| compound | functional | remark | shortest Al-Mo distance (adsorbate Al, surface Mo) [Å] | shortest C-Mo distance (adsorbate C, surface Mo) [Å] | longest Al-C bond length in the adsorbate [Å] |
|---|---|---|---|---|---|
| Al(CH3)3 adsorbed on Mo(111) | rev-vdW-DF2 | some starts fell apart, so it may be short-lived | 2.69 | 2.28 | 2.21 |